First-principles data

Q: What does r2SCAN with HSE06 band edges give for a P-for-F substitution (PF) in fluorite calcium fluoride (growth conditions chosen to minimise the dopant's formation energy, chemical potentials of -0.14 eV (P) and -5.08 eV (F) referenced to the elements) (remark: not checked against measurements)?
A: The defect formation energy of the +2 charge state for E$_{F}$ at the valence band edge is -4.19 eV and the defect formation energy of the +1 charge state for E$_{F}$ at the valence band edge is 0.47 eV.

Task: estimate the r2SCAN with HSE06 band edges result for an Ar interstitial defect (Ar$_\text{i}$) in wurtzite beryllium oxide (under the most favourable growth conditions for the dopant, Δμ_Ar = 0 eV relative to the elemental phase) (remark: a lower state may be missing; an unsure finite-size correction; not checked against measurements).
Answer: defect formation energy of the +3 charge state for E$_{F}$ at the valence band edge 6.25 eV and defect formation energy of the -4 charge state for E$_{F}$ at the valence band edge 47.81 eV

Q: What does hybrid DFT (HSE06) give for Ir on Al's site in Ga3AlP4 (P-43m) (an ordered alloy, with the pure elements as reservoirs) (remark: a lower state may be missing; a hybrid suits this metal reservoir poorly; not checked against measurements)?
A: The defect formation energy of the +1 charge state for E$_{F}$ at the valence band edge is 1.54 eV and the defect formation energy of the 0 charge state for E$_{F}$ at the valence band edge is 2.56 eV.

Q: What does hybrid DFT (HSE06) give for a Sr-for-Sn substitution (SrSn) in rutile tin dioxide (μ$_{i}$ = μ$_{i}$(pure element) for every species) (remark: not checked against measurements)?
A: The defect formation energy of the 0 charge state for E$_{F}$ at the valence band edge is 3.98 eV.

Q: What does r2SCAN with HSE06 band edges give for a Si-for-Al substitution (SiAl) in luzonite Ga$_{3}$AlAs$_{4}$ (P-43m, #215) (alloy with ordered site occupancies, growth conditions best suited to forming the defect, μ_Si − μ_Si(elemental) = -0.16 eV, μ_Al − μ_Al(elemental) = -1.16 eV) (remark: not checked against measurements)?
A: The defect formation energy of the +1 charge state for E$_{F}$ at the valence band edge is -0.51 eV, the defect formation energy of the -1 charge state for E$_{F}$ at the valence band edge is 3.45 eV and the E$_{form}$ (E$_{F}$ at midgap) is 0.33 eV.

Q: What does r2SCAN with HSE06 band edges give for interstitial P in MgZn3Se4 (P-43m) (an ordered alloy, in the growth that favours it most, with chemical potentials relative to the elements of 0 eV for P) (remark: a lower state may be missing; the defect may not keep this charge in a larger cell; an unsure finite-size correction; not checked against measurements)?
A: The defect formation energy of the +5 charge state for E$_{F}$ at the valence band edge is 1.95 eV and the defect formation energy of the +4 charge state for E$_{F}$ at the valence band edge is 1.76 eV.

Task: estimate the r2SCAN with HSE06 band edges result for a Mn-for-Ta substitution (MnTa) in ferroelectric lithium tantalate (R3c, #161) (growth conditions chosen to minimise the dopant's formation energy, chemical potentials of -4.14 eV (Mn) and -8.3 eV (Ta) referenced to the elements) (remark: the defect may not keep this charge in a larger cell; not checked against measurements).
Answer: defect formation energy of the -4 charge state for E$_{F}$ at the valence band edge 16.48 eV

Q: What does r2SCAN with HSE06 band edges give for Sr on Al's site in CuAu-ordered GaAlAs2 (P-4m2) (an ordered alloy, in the growth that favours it most, with chemical potentials relative to the elements of -2.57 eV for Sr and -1.14 eV for Al) (remark: not converged with the cell's size; not checked against measurements)?
A: The defect formation energy of the +1 charge state for E$_{F}$ at the valence band edge is 3.14 eV, the defect formation energy of the 0 charge state for E$_{F}$ at the valence band edge is 2.99 eV, the defect formation energy of the -1 charge state for E$_{F}$ at the valence band edge is 3.70 eV and the E$_{form}$ (E$_{F}$ at midgap) is 2.78 eV.

Q: What does r2SCAN with HSE06 band edges give for interstitial Ni in Al8SbAs7 (F-43m) (an ordered alloy, in the growth that favours it most, with chemical potentials relative to the elements of -0.8 eV for Ni) (remark: a lower state may be missing; the defect may not keep this charge in a larger cell; not checked against measurements)?
A: The defect formation energy of the -1 charge state for E$_{F}$ at the valence band edge is 4.07 eV.

Q: What does r2SCAN with HSE06 band edges give for a Ca-for-Al substitution (CaAl) in InAl$_{3}$As$_{4}$ (P-43m, #215) (alloy with ordered site occupancies, growth conditions best suited to forming the defect, μ_Ca − μ_Ca(elemental) = -2.56 eV, μ_Al − μ_Al(elemental) = -1.21 eV) (remark: not converged with the cell's size; the defect may not keep this charge in a larger cell; not checked against measurements)?
A: The defect formation energy of the +1 charge state for E$_{F}$ at the valence band edge is 2.74 eV.

Q: What does r2SCAN+rVV10 with HSE06 band edges + a hydrogenic model with r2SCAN's band mass give for a K-for-Pb substitution (KPb) in rock-salt lead selenide (Fm-3m, #225) (growth conditions chosen to minimise the dopant's formation energy, chemical potentials of -1.97 eV (K) and -1.05 eV (Pb) referenced to the elements) (remark: not checked against measurements)?
A: The defect formation energy of the 0 charge state for E$_{F}$ at the valence band edge is -0.04 eV.

Q: What does r2SCAN with HSE06 band edges give for interstitial Cr in rhombohedral YOF (R-3m) (in the growth that favours it most, with chemical potentials relative to the elements of 0 eV for Cr) (remark: a lower state may be missing; not checked against measurements)?
A: The defect formation energy of the +2 charge state for E$_{F}$ at the valence band edge is -3.62 eV, the defect formation energy of the +1 charge state for E$_{F}$ at the valence band edge is 0.72 eV, the defect formation energy of the 0 charge state for E$_{F}$ at the valence band edge is 6.30 eV, the defect formation energy of the -1 charge state for E$_{F}$ at the valence band edge is 12.46 eV, the defect formation energy of the -2 charge state for E$_{F}$ at the valence band edge is 18.73 eV and the E$_{form}$ (E$_{F}$ at midgap) is 3.02 eV.

Task: estimate the r2SCAN with HSE06 band edges result for Si on Zn's site in MgZn7Se8 (F-43m) (an ordered alloy, on the 24g site with 4 Se neighbours at a mean 2.46 Å, in the growth that favours it most, with chemical potentials relative to the elements of 0 eV for Si and -0.85 eV for Zn) (remark: not checked against measurements).
Answer: defect formation energy of the +2 charge state for E$_{F}$ at the valence band edge -1.21 eV and defect formation energy of the 0 charge state for E$_{F}$ at the valence band edge 2.27 eV

Task: estimate the r2SCAN with HSE06 band edges result for a Re-for-Hf substitution (ReHf) in HZO (P2$_{1}$, #4) (alloy with ordered site occupancies, growth conditions best suited to forming the defect, μ_Re − μ_Re(elemental) = 0 eV, μ_Hf − μ_Hf(elemental) = -6.48 eV) (remark: not checked against measurements).
Answer: defect formation energy of the -3 charge state for E$_{F}$ at the valence band edge 14.74 eV, defect formation energy of the -4 charge state for E$_{F}$ at the valence band edge 19.95 eV and E$_{form}$ (E$_{F}$ at midgap) 1.18 eV

Task: estimate the r2SCAN+rVV10 with HSE06 band edges + a hydrogenic model with r2SCAN's band mass result for a K-for-Pb substitution (KPb) in galena (lead sulfide) (Fm-3m, #225) (growth conditions chosen to minimise the dopant's formation energy, chemical potentials of -1.98 eV (K) and -1.04 eV (Pb) referenced to the elements) (remark: not checked against measurements).
Answer: defect formation energy of the 0 charge state for E$_{F}$ at the valence band edge -0.08 eV

Q: What does r2SCAN with HSE06 band edges give for a Pt-for-Si substitution (PtSi) in zircon-type hafnium silicate (growth conditions chosen to minimise the dopant's formation energy, chemical potentials of 0 eV (Pt) and -7.1 eV (Si) referenced to the elements) (remark: not checked against measurements)?
A: The defect formation energy of the +2 charge state for E$_{F}$ at the valence band edge is 1.57 eV, the defect formation energy of the +1 charge state for E$_{F}$ at the valence band edge is 2.25 eV, the defect formation energy of the 0 charge state for E$_{F}$ at the valence band edge is 4.03 eV, the defect formation energy of the -1 charge state for E$_{F}$ at the valence band edge is 7.35 eV, the defect formation energy of the -2 charge state for E$_{F}$ at the valence band edge is 11.55 eV and the defect formation energy of the -3 charge state for E$_{F}$ at the valence band edge is 16.60 eV.

Q: What does r2SCAN+rVV10 with HSE06 band edges give for Bi on Zn's site in ZnTe (F-43m) (in the growth that favours it most, with chemical potentials relative to the elements of 0 eV for Bi and -0.62 eV for Zn) (remark: not checked against measurements)?
A: The defect formation energy of the +1 charge state for E$_{F}$ at the valence band edge is 0.52 eV, the defect formation energy of the 0 charge state for E$_{F}$ at the valence band edge is 2.02 eV, the defect formation energy of the -1 charge state for E$_{F}$ at the valence band edge is 3.87 eV, the defect formation energy of the -2 charge state for E$_{F}$ at the valence band edge is 6.27 eV, the defect formation energy of the -3 charge state for E$_{F}$ at the valence band edge is 8.62 eV and the E$_{form}$ (E$_{F}$ at midgap) is 1.68 eV.

Task: estimate the r2SCAN+rVV10 with HSE06 band edges result for Y on Sb's site in stibnite Sb2S3 (Pnma) (on the 4c site with 5 S neighbours at a mean 2.70 Å, in the growth that favours it most, with chemical potentials relative to the elements of -5.95 eV for Y and -0.67 eV for Sb) (remark: not checked against measurements).
Answer: defect formation energy of the -1 charge state for E$_{F}$ at the valence band edge 2.02 eV

Q: What does r2SCAN with HSE06 band edges give for a P-for-O substitution (PO) in argutite (germanium dioxide) (Δμ_P = 0 eV, Δμ_O = 0 eV, relative to the elemental phases) (remark: an unsure finite-size correction; not checked against measurements)?
A: The defect formation energy of the +7 charge state for E$_{F}$ at the valence band edge is -5.26 eV, the defect formation energy of the +6 charge state for E$_{F}$ at the valence band edge is -3.81 eV and the E$_{form}$ (E$_{F}$ at midgap) is 5.69 eV.

Task: estimate the r2SCAN with HSE06 band edges result for an Ar interstitial defect (Ar$_\text{i}$) in normal spinel magnesium aluminate (under the most favourable growth conditions for the dopant, Δμ_Ar = 0 eV relative to the elemental phase) (remark: not converged with the cell's size; a lower state may be missing; not checked against measurements).
Answer: defect formation energy of the 0 charge state for E$_{F}$ at the valence band edge 9.00 eV and E$_{form}$ (E$_{F}$ at midgap) 9.00 eV

Task: estimate the r2SCAN with HSE06 band edges result for a Re-for-Pb substitution (RePb) in lead zirconate (Pbam, #55) (Wyckoff site 4h, coordinated by 8 O at an average distance of 2.73 Å, under the growth conditions most favorable for the defect, Δμ_Re = 0 eV and Δμ_Pb = -0.02 eV relative to the elements) (remark: an unsure finite-size correction; not checked against measurements).
Answer: defect formation energy of the +5 charge state for E$_{F}$ at the valence band edge -6.43 eV

Q: What does r2SCAN with HSE06 band edges give for an Ar interstitial defect (Ar$_\text{i}$) in Zn$_{4}$SeS$_{3}$ (P-43m, #215) (alloy with ordered site occupancies, growth conditions best suited to forming the defect, μ_Ar − μ_Ar(elemental) = 0 eV) (remark: a lower state may be missing; not checked against measurements)?
A: The defect formation energy of the +2 charge state for E$_{F}$ at the valence band edge is 2.58 eV, the defect formation energy of the +1 charge state for E$_{F}$ at the valence band edge is 3.69 eV, the defect formation energy of the 0 charge state for E$_{F}$ at the valence band edge is 4.57 eV, the defect formation energy of the -1 charge state for E$_{F}$ at the valence band edge is 7.83 eV, the defect formation energy of the -2 charge state for E$_{F}$ at the valence band edge is 11.01 eV and the E$_{form}$ (E$_{F}$ at midgap) is 4.57 eV.

Task: estimate the r2SCAN with HSE06 band edges result for Ca on Ba's site in tetragonal BaTiO3 (P4mm) (in the growth that favours it most, with chemical potentials relative to the elements of -5.34 eV for Ca and -5.14 eV for Ba) (remark: the perfect host is probably unstable at 0 K; not checked against measurements).
Answer: defect formation energy of the +2 charge state for E$_{F}$ at the valence band edge -0.43 eV, defect formation energy of the 0 charge state for E$_{F}$ at the valence band edge 0.44 eV and E$_{form}$ (E$_{F}$ at midgap) 0.44 eV

Q: What does r2SCAN with HSE06 band edges give for an Au interstitial defect (Au$_\text{i}$) in boron nitride (F-43m, #216) (under the most favourable growth conditions for the dopant, Δμ_Au = 0 eV relative to the elemental phase) (remark: a lower state may be missing; not converged with the cell's size; the guest may have taken a host atom's site; not checked against measurements)?
A: The defect formation energy of the +1 charge state for E$_{F}$ at the valence band edge is 17.89 eV, the defect formation energy of the -1 charge state for E$_{F}$ at the valence band edge is 24.05 eV and the E$_{form}$ (E$_{F}$ at midgap) is 20.79 eV.

Q: What does r2SCAN with HSE06 band edges give for Pd on Pb's site in Pb2ZrTiO6 (R3m) (on the 3a site with 9 O neighbours at a mean 2.77 Å, in the growth that favours it most, with chemical potentials relative to the elements of 0 eV for Pd and -1.25 eV for Pb) (remark: a lower state may be missing; not checked against measurements)?
A: The defect formation energy of the 0 charge state for E$_{F}$ at the valence band edge is 1.13 eV, the defect formation energy of the -1 charge state for E$_{F}$ at the valence band edge is 3.53 eV, the defect formation energy of the -2 charge state for E$_{F}$ at the valence band edge is 6.09 eV and the E$_{form}$ (E$_{F}$ at midgap) is 1.13 eV.

Q: What does hybrid DFT (HSE06) give for Ta on Ge's site in α-GeSe (Pnma) (with the pure elements as reservoirs) (remark: a hybrid suits this metal reservoir poorly; not checked against measurements)?
A: The defect formation energy of the +3 charge state for E$_{F}$ at the valence band edge is -0.39 eV and the defect formation energy of the +2 charge state for E$_{F}$ at the valence band edge is -0.10 eV.

Task: estimate the r2SCAN with HSE06 band edges result for an Y-for-Zn substitution (YZn) in MgZnO$_{2}$ (Pmc2$_{1}$, #26) (alloy with ordered site occupancies, growth conditions best suited to forming the defect, μ_Y − μ_Y(elemental) = -4.76 eV, μ_Zn − μ_Zn(elemental) = 0 eV) (remark: the host itself is unstable; the chemical potentials are unsure; not checked against measurements).
Answer: defect formation energy of the +1 charge state for E$_{F}$ at the valence band edge -1.84 eV and E$_{form}$ (E$_{F}$ at midgap) 0.09 eV

Q: What does r2SCAN with HSE06 band edges give for Ce on Y's site in YAG (Y3Al5O12) (Ia-3d) (with chemical potentials relative to the elements of 0 eV for Ce and 0 eV for Y) (remark: not checked against measurements)?
A: The defect formation energy of the +1 charge state for E$_{F}$ at the valence band edge is -2.54 eV, the defect formation energy of the 0 charge state for E$_{F}$ at the valence band edge is 0.92 eV, the defect formation energy of the -1 charge state for E$_{F}$ at the valence band edge is 7.01 eV and the E$_{form}$ (E$_{F}$ at midgap) is 0.59 eV.

Task: estimate the r2SCAN with HSE06 band edges result for a Cu interstitial defect (Cu$_\text{i}$) in alpha-niobium dioxide (under the most favourable growth conditions for the dopant, Δμ_Cu = 0 eV relative to the elemental phase) (remark: a lower state may be missing; not checked against measurements).
Answer: defect formation energy of the +3 charge state for E$_{F}$ at the valence band edge 0.15 eV

Task: estimate the r2SCAN+rVV10 with HSE06 band edges result for a Sn-for-Sb substitution (SnSb) in Al$_{4}$Sb$_{3}$As (P-43m, #215) (alloy with ordered site occupancies, growth conditions best suited to forming the defect, μ_Sn − μ_Sn(elemental) = 0 eV, μ_Sb − μ_Sb(elemental) = -0.48 eV) (remark: not checked against measurements).
Answer: defect formation energy of the -1 charge state for E$_{F}$ at the valence band edge 1.52 eV and E$_{form}$ (E$_{F}$ at midgap) 0.80 eV

Q: What does r2SCAN with HSE06 band edges give for a Pt interstitial defect (Pt$_\text{i}$) in GaAl$_{3}$P$_{4}$ (P-43m, #215) (alloy with ordered site occupancies, growth conditions best suited to forming the defect, μ_Pt − μ_Pt(elemental) = -1.29 eV) (remark: a lower state may be missing; the defect may not keep this charge in a larger cell; an unsure finite-size correction; not checked against measurements)?
A: The defect formation energy of the +3 charge state for E$_{F}$ at the valence band edge is 2.65 eV.

Q: What does r2SCAN+rVV10 with HSE06 band edges give for B on Sb's site in Al2SbAs (P-4m2) (an ordered alloy, in the growth that favours it most, with chemical potentials relative to the elements of -0.1 eV for B and -0.48 eV for Sb) (remark: not converged with the cell's size; not checked against measurements)?
A: The defect formation energy of the -1 charge state for E$_{F}$ at the valence band edge is 2.86 eV.